DFT results

With GGA-PBE, we obtain for a (001) slab of Na (Pm-3n) (d_slab = 7.5 Å) a nearest-neighbor distance averaged over all atoms of 3.396 angstrom and a distance between the top and bottom atomic planes of the slab of 6.624 angstrom.

With GGA-PBE, we obtain for a (001) slab of Ta2TiC3 (tantalum titanium carbide) (Immm) (d_slab = 14.1 Å) a nearest-neighbor distance averaged over all atoms of 2.176 angstrom, a distance between the top and bottom atomic planes of the slab of 12.55 angstrom and a minimum distance between any two atoms of 2.091 angstrom.